Ir6Ge2Si (No. 174) / MACE-MPA-0 (machine-learned potential) (remark: without LO-TO splitting) / top optical phonon 385 cm⁻¹
GaPdFeMn (No. 216) / r2SCAN meta-GGA / calculated band gap 0.00 eV